Simulation summary

r2SCAN predicts that CsCu₂Cl₃ (space group Cmcm, orthorhombic) (+0.8% biaxial strain in the (001) plane) has a longest distance from Cs to its first shell of neighbours of 3.624 Å and a strain normal to the (001) plane of -0.641 %.

PBE predicts that CsAlSeTe (space group Fmmm, orthorhombic) (+3% uniaxial strain along [010]) has a longest distance from Cs to its first shell of neighbours of 3.913 Å and a mean transverse strain of -0.674 %.

PBEsol predicts that Cs2Ni3P2I2 (space group Fmm2) (-1% biaxial strain in the (100) plane) has a longest distance from Cs to its first shell of neighbours of 3.828 Å and a strain normal to the (100) plane of 0.715 %.

PBEsol gives Cs₂PbO₃ (space group Cmc2₁, orthorhombic) a longest distance from Cs to its first shell of neighbours of 3.251 Å.